Computed values

Calculations on CuFeInO4 (P2/m) with r²SCAN+U yield a ΔE_f of -1.50 eV/atom.
Calculations on CaPt₅In₂ (I4/mmm) with DFT (r2SCAN) yield an average volume per atom of 17.3 Å^3/atom.